Calculated properties

Compound & Symmetry & Theory & Density of states N(E) averaged over approximately E$_F$ ± 0.2 eV [states/eV per atom] \\
\hline
rhombohedral PdHg$_2$Zn$_2$ & #166 & r2SCAN+SOC & 0.262 \\